Computed values

## InN (indium nitride), point defect Mg_In
DFT (r2SCAN) results
shortest Mg–N bond length, q = -1: 2.09 Å
off-center distance of the Mg dopant, charge state -1: 0.01 Å

## α-quartz silica, (Al_Si–V_O) defect complex, net charge +1 e
DFT (r2SCAN) results
remark: such values missed their lab check; an unsure alignment
O 1s E_B(defective) − E_B(pristine) in the initial-state picture for an atom 2.3 Å from the defect centre: 1.26 eV
Si 2p E_B(defective) − E_B(pristine) in the initial-state picture for an atom 2.3 Å from the defect centre: 1.84 eV
O 1s E_B(defective) − E_B(pristine) in the initial-state picture for an atom 2.4 Å from the defect centre: 1.38 eV
O 1s E_B(defective) − E_B(pristine) in the initial-state picture for an atom 2.5 Å from the defect centre: 1.38 eV
O 1s E_B(defective) − E_B(pristine) in the initial-state picture for an atom 2.7 Å from the defect centre: 0.07 eV
O 1s E_B(defective) − E_B(pristine) in the initial-state picture for an atom 3.0 Å from the defect centre: 0.00 eV